DFT results

A V_Se (q = 0) center (site 2 of 2) in Bi3SbSe2Te4 (Cm) (30 atoms per supercell, pure elements as reference) was studied in PET-MAD-S 1.6 (machine-learned potential) (remark: doubtful: it includes the strain energy of another functional's geometry), where its defect formation energy equals 1.7 eV.
A V_Cl (q = 0) center (site 3 of 4) in NaAgCl2 (P2/m) (24 atoms per supercell, pure elements as reference) was studied in PET-OMat-S (machine-learned potential), where its defect formation energy equals 2.8 eV.
Within PET-OMat-S (machine-learned potential), a V_Ge (q = 0) center in GeSi11 (P3m1) (supercell size: 48 atoms, chemical potential limit: Si-rich) is found to have a defect formation energy of 3.5 eV.
Within r2SCAN, a neutral Si vacancy (next to 2 Ge and 2 Si) in SiGe (Cm) (36-atom cell, Si-rich) (remark: doubtful: it includes the strain energy of another functional's geometry) is found to have a defect formation energy of 3.4 eV.
Within PBEsol, a V_O (q = 0) center (next to 1 Ta and 2 Y) in YTaO4 (I-4m2) (30 atoms per supercell, pure elements as reference) is found to have a defect formation energy of 6.5 eV.
Within PBEsol+D3(BJ), a V_Se (q = 0) center (site 1 of 2) in Hg6SSe2Te3 (P3m1) (36 atoms per supercell, pure elements as reference) (remark: doubtful: it includes the strain energy of another functional's geometry) is found to have a defect formation energy of 2.8 eV.
A neutral Hf-on-Zr antisite in Hf3ZrN4 (Pm-3m) (32-atom cell, from the pure elements) was studied in PBEsol (remark: doubtful), where its defect formation energy equals 0.1 eV.
A Nb_Ti (q = 0) center in TiNbB4 (P-3m1) (54 atoms per supercell, pure elements as reference) was studied in PBEsol, where its defect formation energy equals 1.1 eV.
Within PBEsol, a V_Zn (q = 0) center in Zn2GaAl3O8 (R-3m) (28 atoms per supercell, pure elements as reference) is found to have a defect formation energy of 6.5 eV.
A neutral Ir vacancy in Ru5Ir (R32) (24-atom cell, Ir-rich) was studied in rev-vdW-DF2 (remark: doubtful: it includes the strain energy of another functional's geometry), where its defect formation energy equals 3.1 eV.
A V_Se (q = 0) center in ordered ZrS1.5Se0.5 (P-3m1) (36 atoms per supercell, pure elements as reference) was studied in PBE (remark: doubtful: it includes the strain energy of another functional's geometry), where its defect formation energy equals 2.8 eV.
A V_N (q = 0) center in AlN (R-3m) ((111) biaxial strain ε = +0.8%, 32-atom cell, N-rich limit) was studied in PBEsol, where its defect formation energy equals 6.5 eV.
Within MACE-MPA-0 (machine-learned potential), an O_i (q = 0) center in cubic SrTiO3 (40 atoms per supercell, pure elements as reference) is found to have a defect formation energy of 3.6 eV.
An In_i (q = 0) center in InGaZnO4 (R3m) (biaxial ε_∥ = +0.8%, (0001) plane in the ordered lattice's basis, cell size 28 atoms, μ_i at pure-element values) was studied in r2SCAN, where its defect formation energy equals 5.4 eV.
Within PET-OMat-S (machine-learned potential), a V_Ge (q = 0) center (next to 2 Ge, 1 Mo, 3 Si and 4 W) in W2Mo2Ge3Si5 (Pm) (24 atoms per supercell, pure elements as reference) is found to have a defect formation energy of 1.4 eV.
Within r2SCAN, a neutral Ge vacancy (site 2 of 5) in Ge4Si (I-4m2) (50-atom cell, Si-rich) is found to have a defect formation energy of 3.6 eV.
Within LDA, a neutral Hf-on-Zr antisite in HfZrSe3Te (P3m1) (24-atom cell, from the pure elements) (remark: doubtful: it includes the strain energy of another functional's geometry) is found to have a defect formation energy of 0.1 eV.
Within PET-OMat-S (machine-learned potential), a neutral Zr vacancy in ZrTiN2 (P3m1) (36-atom cell, from the pure elements) is found to have a defect formation energy of 3.6 eV.
Within SevenNet-l3i5+D3(BJ) (machine-learned potential), a Br_Pb (q = 0) center (next to 3 Br and 3 I) in ordered PbBr0.5I1.5 (P3m1) (24 atoms per supercell, pure elements as reference) is found to have a defect formation energy of 2.0 eV.
A V_In (q = 0) center (next to 2 N and 2 P) in In3NPAs (Imm2) (30 atoms per supercell, pure elements as reference) was studied in MACE-MPA-0 (machine-learned potential), where its defect formation energy equals 2.5 eV.
A neutral Bi vacancy (site 1 of 2) in PbBi2TiO6 (R3) (30-atom cell, from the pure elements) was studied in vdW-DF-C09 (remark: doubtful: it includes the strain energy of another functional's geometry), where its defect formation energy equals 4.4 eV.
A neutral Zr vacancy (site 1 of 2) in Zr3HfO8 (Amm2) (24-atom cell, from the pure elements) was studied in PBEsol, where its defect formation energy equals 16.5 eV.
Within PBE+D3(BJ), a V_Pt (q = 0) center (next to 2 S, 3 Se and 1 Te) in Pt2SSe2Te (Pm) (24 atoms per supercell, pure elements as reference) is found to have a defect formation energy of 1.9 eV.
A neutral Ti vacancy in TiGeSi (C2/c) (36-atom cell, from the pure elements) was studied in PBE, where its defect formation energy equals 3.3 eV.
A Fe_V (q = 0) center in V2MnFe (P4/mmm) (32 atoms per supercell, pure elements as reference) was studied in PBEsol, where its defect formation energy equals 0.5 eV.
A V_Se (q = 0) center (site 2 of 2) in Mo2S2SeTe (P3m1) (36 atoms per supercell, pure elements as reference) was studied in MACE-MPA-0 (machine-learned potential) (remark: doubtful: it includes the strain energy of another functional's geometry), where its defect formation energy equals 2.3 eV.
A Se_Mo (q = 0) center (next to 3 S and 3 Se) in ordered MoS1.5Se0.5 (P3m1) (24 atoms per supercell, pure elements as reference) was studied in PBE+D3(BJ), where its defect formation energy equals 5.9 eV.
Within PET-OMAD-S (machine-learned potential), a B_i (q = 0) center in alpha-WC ((0001) biaxial strain ε = -1.5%, 36-atom cell, relative to the pure elements) is found to have a defect formation energy of 2.1 eV.
Within PBE+D3(BJ), a V_Nb (q = 0) center in NbWS4 (P-6m2) (24 atoms per supercell, pure elements as reference) is found to have a defect formation energy of 5.8 eV.
An In_Y (q = 0) center (site 1 of 2) in Y2ScInN4 (R3m) (32 atoms per supercell, pure elements as reference) was studied in PBEsol, where its defect formation energy equals 4.1 eV.
Within optB88-vdW, a V_Ni (q = 0) center in Co3NiSi4 (R3) (32 atoms per supercell, pure elements as reference) (remark: doubtful: it includes the strain energy of another functional's geometry) is found to have a defect formation energy of 0.8 eV.
A Sb_Ga (q = 0) center (site 1 of 2) in InGaAlSb2As (Pm) (24 atoms per supercell, pure elements as reference) was studied in PBE (remark: doubtful: it includes the strain energy of another functional's geometry), where its defect formation energy equals 1.7 eV.